With DFT-r2SCAN, we obtain for Co4BeGeB2 (space group I4/mcm) (remark: the magnetic order is undecided) a site magnetic moment (max.) of 0.60 Bohr magnetons, a saturation magnetisation μ_0M_s of 0.00 T, a Fermi-level spin polarization magnitude of 0.00 % and an energy of the lowest non-ferromagnetic order relative to the ferromagnetic state of -29 meV per magnetic atom.
Calculations on FeCo2Si3 (space group Pnma) with DFT-r2SCAN yield a site magnetic moment (max.) of 1.73 Bohr magnetons, a saturation magnetisation μ_0M_s of 0.00 T, a Fermi-level spin polarization magnitude of 0.00 % and an energy of the lowest non-ferromagnetic order relative to the ferromagnetic state of -19 meV per magnetic atom.